Calculated properties

PET-OMat-S (machine-learned potential) run on Cu4MnZr (F-43m, no. 216) finished: bulk modulus = 115 GPa
DFT (PBEsol) run on Zr2Ru3PdSi3 (Amm2) finished: bulk modulus = 213 GPa
DFT (PBEsol) run on FrK2Ag3Bi2 (R-3m) finished: bulk modulus = 20 GPa
r2SCAN+rVV10 run on Pb4Sr2I5Br7 (Pm, no. 6) finished: bulk modulus = 15 GPa
MACE-MPA-0 (machine-learned potential) run on ZnRhScMg (F-43m, no. 216) finished: bulk modulus = 84 GPa
PET-MAD-S 1.6 (machine-learned potential) run on PdRhScY (Imm2, no. 44) finished: bulk modulus = 103 GPa
HSE06 hybrid DFT run on PdLa4PSeS (P2/m, no. 10) finished: bulk modulus = 73 GPa
PET-OMat-S (machine-learned potential) run on PtPS (P213, no. 198) finished: bulk modulus = 120 GPa
DFT (PBEsol) run on Y3Au2Zn (P4/mmm) finished: bulk modulus = 84 GPa
DFT (PBEsol) run on WNbO4 (I41md, no. 109) finished: bulk modulus = 280 GPa
PET-OMat-S (machine-learned potential) run on Pt2ZrMg3 (Pmc21, no. 26) finished: bulk modulus = 90 GPa
MACE-MPA-0 (machine-learned potential) run on AlIrRuTi (F-43m, no. 216) finished: bulk modulus = 253 GPa
EAM (force field) run on FeNi2 (I41/amd) finished: bulk modulus = 291 GPa
EAM (force field) run on Pt6Ni2Al (C2/m) finished: bulk modulus = 242 GPa
SevenNet-0 (machine-learned potential) run on Zn2MoTi3 (Cmmm, no. 65) finished: bulk modulus = 141 GPa
SevenNet-0 (machine-learned potential) run on NiRu2Sc3 (P4/mmm, no. 123) finished: bulk modulus = 119 GPa